the transition state of the gas-phase ligand exchange PtH(CH3)2Cp + SiH4 → PtH2(CH3)Cp + SiH3CH3 (on the S = 0 spin surface) was studied in ωB97X-D3(BJ), where its Pt-C distance (breaking bond) equals 2.26 Å, its Pt-C Mayer bond order (breaking bond) equals 0.46, its Si-H distance (breaking bond) equals 1.77 Å, its Si-H Mayer bond order (breaking bond) equals 0.51, its Pt-H distance (forming bond) equals 1.75 Å and its Pt-H Mayer bond order (forming bond) equals 0.41.